Simulation summary

Within r²SCAN, tetragonal CuCo2Fe (P4/nmm) is found to have a shear elastic modulus of 94 GPa and a modulus of elasticity in tension of 240 GPa.
triclinic WHfO5 (P-1) was studied in r2SCAN+rVV10, where its density ρ equals 8.71 g/cc, its energy above the lowest-energy combination of other phases equals 37 meV/atom and its cohesion energy equals 7.14 eV per atom.